ErSi on SiGe(110) / r2SCAN meta-GGA / interfacial energy σ: 0.936 J/m2
ordered Hf0.5Ti0.5Ru (P4/mmm, tetragonal) / r2SCAN meta-GGA / bulk modulus K: 217 GPa
Im-3m K(100) on Fd-3m Ge(110) / r2SCAN+rVV10 with HSE06 band edges (remark: this method failed a lab check: a barrier's change between two metals on one substrate) / n-SBH: 0.836 eV / p-SBH: -0.165 eV
SrAl4O7 (strontium dialuminate) (C2/c, monoclinic) / r2SCAN meta-GGA / theoretical density: 3.25 g/cc / energy above the convex hull of competing phases: 13 meV per atom / E_coh: 6.32 eV atom⁻¹ [measured: SrAl4O7 (β, orthorhombic, Cmme): density = 4.84 g/cm³ (single crystal, X-ray density, phase prepared at high pressure)]
Fm-3m K2Se(111) on F-43m ErAuSn(110) / r2SCAN+rVV10 / work of separation: 0.610 J/m2 / shortest nearest-neighbour distance across the interface: 2.88 angstrom / interface dipole Δ: -2.93 eV
PtSeS on PbI2 / r2SCAN+rVV10 with HSE06 band edges (remark: this method failed a lab check: barrier for holes) / VBO (PbI2 relative to PtSeS): -0.0970 eV
BaZnO2(01-12) grown on Ba2ZnO3(010) / r2SCAN+rVV10 with HSE06 band edges / VBO (BaZnO2 relative to Ba2ZnO3): -0.497 eV / CBO (BaZnO2 relative to Ba2ZnO3): -0.986 eV
YPtSb(100) grown on NaF(100) / r2SCAN+rVV10 with HSE06 band edges / VBO (YPtSb relative to NaF): 6.50 eV / CBO (YPtSb relative to NaF): -1.70 eV